We ran DFT (r2SCAN) on CoNi2InC (space group P4/mmm, #123) and found that its absorption of a small sphere in water (400 to 700 nm) is 17 μm²/μm³ and its absorption of a small sphere in water (700 to 1350 nm) is 6.1 μm²/μm³.